Simulation summary

NV3Zn2 in #213, neutral point defect O_i, 24-atom cell, from the pure elements by DFT (LDA) (remark: doubtful: it includes the strain energy of another functional's geometry) → formation energy -1.27 eV
Sr3Pd4Sb4 in Pmmm, neutral Sr interstitial, 33-atom cell, from the pure elements by TM (remark: doubtful: it includes the strain energy of another functional's geometry) → formation energy 0.85 eV
AlSbSe4 in #12, neutral point defect v_Sb, 36-atom cell, from the pure elements by SevenNet-0 (machine-learned potential) (remark: doubtful: it includes the strain energy of another functional's geometry) → formation energy 2.01 eV
AuCu3 in I4/mmm, neutral Cu vacancy (site 1 of 2), 32-atom cell, Cu-rich by DFT (r2SCAN) → formation energy 0.84 eV
aluminum arsenide (AlAs), neutral point defect v_Al, 54-atom cell, As-rich by DFT (PBEsol) (remark: doubtful) → formation energy 3.05 eV
Ir2BiO6 in P-31m, neutral Bi antisite on the Ir site, 27-atom cell, chemical potentials of the pure elements by hybrid DFT (HSE06) (remark: not the ground state; doubtful: it includes the strain energy of another functional's geometry) → formation energy -0.62 eV
BiGeSbTe4 in #3, neutral point defect Sb_Ge (6-fold site), 28-atom cell, from the pure elements by DFT (PBEsol) → formation energy 0.09 eV
Na2CdSnCl6 in R3, neutral Cl interstitial, 40-atom cell, from the pure elements by DFT (PBEsol) → formation energy 0.61 eV
PdNi3Ga3Al in R3, neutral C interstitial, 32-atom cell, from the pure elements by DFT (r2SCAN) → formation energy 2.89 eV
IrNb2Si2 in #12, neutral point defect v_Ir, 30-atom cell, from the pure elements by SG4 (remark: doubtful: it includes the strain energy of another functional's geometry) → formation energy 1.78 eV
Al6CoIrNi4 in #107, neutral point defect Co_Ni (site 1 of 4), 24-atom cell, from the pure elements by TM (remark: doubtful: it includes the strain energy of another functional's geometry) → formation energy 0.10 eV
CaPd2Ag4 in I4/mmm, neutral Ag-on-Pd antisite, 28-atom cell, from the pure elements by optPBE-vdW → formation energy 0.26 eV
Y2ScZn in P4mm, neutral C interstitial, 32-atom cell, from the pure elements by N12 (remark: doubtful: it includes the strain energy of another functional's geometry) → formation energy -0.61 eV
ordered TaW0.25Mo0.75 in #47, neutral point defect v_Ta (next to 4 Mo and 4 W), 32-atom cell, from the pure elements by r2SCAN+SOC → formation energy 4.94 eV
rock-salt indium arsenide in #225, neutral point defect Au_i, 32-atom cell, As-rich by DFT (PBEsol) → formation energy 0.16 eV
Ca2HfP3Pt7 in #119, neutral point defect Ca_Pt (site 3 of 4), 26-atom cell, from the pure elements by r2SCAN+D3(BJ)-ATM+SOC (remark: doubtful: it includes the strain energy of another functional's geometry) → formation energy 1.50 eV